When VAg2 [C2/m, monoclinic] is calculated with DFT (r2SCAN), the density is 8.966 g/cm³, the ⟨d_NN⟩ is 2.478 Å, the lattice constant a is 4.993 Å, the unit-cell edge length b is 8.512 Å, the c lattice constant is 5.043 Å and the cell angle beta (conventional cell) is 112.8 °.